Formula & Space group & Method & ΔH$_{mix}$ relative to LiNbO$_3$ (R3c) and KNbO$_3$ (R3c) [meV/atom] \\
\hline
KLiNb2O6 & R3 & MACE-MPA-0 (machine-learned potential) & 46.52 \\